DFT results

monoclinic AlAgTeS (space group Cc) (300 K) was studied in r2SCAN+rVV10, where its phononic part of the thermal conductivity for heat flow along the crystallographic a axis equals 1.1 W/mK, its κ_lat (b axis) equals 0.88 W/mK and its κ_L along c equals 1.3 W/mK.
Holes in AuInO2 (space group R-3m) was studied in HSE06+SOC, where its absolute Seebeck coefficient S(T = 300 K) at doping level N = 1e+18 cm⁻³ equals 653 μV K⁻¹, its absolute Seebeck coefficient S(T = 300 K) at doping level N = 1e+19 cm⁻³ equals 456 μV K⁻¹, its absolute Seebeck coefficient S(T = 300 K) at doping level N = 1e+20 cm⁻³ equals 265 μV K⁻¹ and its absolute Seebeck coefficient S(T = 300 K) at doping level N = 1e+21 cm⁻³ equals 118 μV K⁻¹.
monoclinic Al3InN4 (space group Cm) was studied in r²SCAN, where its stiffness coefficient c11 equals 330 GPa, its stiffness coefficient c12 equals 107 GPa, its stiffness coefficient c13 equals 125 GPa, its stiffness coefficient c22 equals 341 GPa, its stiffness coefficient c23 equals 119 GPa and its stiffness coefficient c33 equals 326 GPa.
Within r²SCAN, spinel Al2HgS4 is found to have a heat of formation of -0.97 eV/atom.